YCuW2O8 [P-1]
functional: evGW0@r²SCAN
theoretical bandgap energy: 2.94 eV

Ti5Zn3 [Cmmm, No. 65]
functional: DFT (PBEsol)
remark: without LO-TO splitting
highest-frequency Γ mode without LO–TO splitting: 280 cm⁻¹

Hf7Mo [P4/mmm, No. 123]
functional: DFT (PBEsol)
lowest zone-center optical phonon frequency (negative if imaginary): 36.73 cm⁻¹

RuPtNi4Si6 [Pmm2]
functional: HSEsol
electronic density of states near the Fermi level (within about 0.4 eV): 0.161 states/eV per atom

Ti6PdSn [P3]
functional: OFR2
remark: doubtful: the average over energy may be far from the value at the Fermi level itself, and can even change the other way
electronic density of states near the Fermi level (within about 0.4 eV): 1.155 states/eV per atom

L10 NiFe
functional: CHGNet 0.3.0 (machine-learned potential)
lowest zone-center optical phonon frequency (negative if imaginary): 129.2 cm⁻¹

Hg2Mg3Se3Te2 [Cm]
functional: MACE-MPA-0 (machine-learned potential)
lowest zone-center optical phonon frequency (negative if imaginary): 26.31 cm⁻¹

Ag2Cu2AlInGa2Se4Te4 [C2, No. 5]
functional: r2SCAN meta-GGA
theoretical min. direct gap: 0.621 eV

Ba7FeBi2O2 [I4/mmm, No. 139]
functional: TASK
remark: doubtful
net magnetic moment μ: 0.49 μB/atom

Sr3Ir7Cu2 [R-3m, No. 166], P = 2.5 GPa
functional: HSE06 hybrid DFT
atomic volume: 17.5 Å³ per atom

powellite (calcium molybdate)
functional: r2SCAN meta-GGA
electron effective mass: 2.73 m0

Ba2BiTaO6 [R-3, No. 148], P = 2 GPa
functional: r2SCAN meta-GGA
median photon energy of the optical transitions: 7.211 eV

HfPt2S2Se4 [P3m1]
functional: r2SCAN meta-GGA
remark: doubtful: it includes the strain energy of another functional's geometry
formation enthalpy: -0.86 eV/atom

LaTlSe2 [R-3m, No. 166]
functional: MACE-MPA-0 (machine-learned potential)
elastic stiffness coefficient c44: 17.98 GPa
Poisson's ratio from the Hill-averaged bulk and shear moduli: 0.274
isotropic aggregate VP: 3.062 km s⁻¹
vt (polycrystal): 1.708 km s⁻¹
Debye temperature from elastic constants: 176.4 K

LuPt5 [P6/mmm]
functional: PET-OMat-S (machine-learned potential)
elastic stiffness coefficient c44: 68.01 GPa
Poisson's ratio from the Hill-averaged bulk and shear moduli: 0.333
isotropic aggregate VP: 3.992 km s⁻¹
vt (polycrystal): 1.996 km s⁻¹
Debye temperature from elastic constants: 253.6 K

BaSrCo4O8 [P-3, No. 147], +3% axial strain along [0001] at fixed cross-section
functional: HSE06 hybrid DFT
maximum local spin moment: 2.922 μB

Ta2Co3Al [P4/mmm]
functional: TM
atomic volume: 12.9 Å³ per atom

Cd4Sn2S3Se3 [Cm, No. 8]
functional: r2SCAN meta-GGA
Debye temperature from elastic constants: 251.9 K

FeCoC [P2/m], spins parallel
functional: WC
net magnetic moment μ: 0.58 μB/atom

V3PdN [Pm-3m, No. 221]
functional: r2SCAN meta-GGA
Poisson's ratio from the Hill-averaged bulk and shear moduli: 0.324
isotropic aggregate VP: 7.073 km s⁻¹
vt (polycrystal): 3.608 km s⁻¹
Debye temperature from elastic constants: 525.9 K

Cd3Hg2ZnTe6 [P3m1, No. 156], +2.4% (0001) biaxial strain, out-of-plane dimension fixed
functional: HSE06 hybrid DFT
remark: doubtful: two programs disagree under PBEsol
strain energy Es: 10.27 meV per atom

LuPd5Al4 [P4/mmm]
functional: PET-OMat-S (machine-learned potential)
isotropic shear modulus μ (Hill approximation): 45.11 GPa
VRH Young's modulus: 121.5 GPa
elastic stiffness coefficient c11: 160.9 GPa
elastic stiffness coefficient c12: 115.7 GPa
elastic stiffness coefficient c13: 111.5 GPa
elastic stiffness coefficient c33: 193.4 GPa

Fe3AlInSi3 [P-1, No. 2], +1% equibiaxial strain in (001)
functional: HSE06 hybrid DFT
atomic volume: 12.8 Å³ per atom

ordered InP0.375Sb0.625 [Cm, No. 8], Cm ordering, 54% unlike pairs
functional: PET-OMat-S (machine-learned potential)
lowest zone-center optical phonon frequency (negative if imaginary): 32.82 cm⁻¹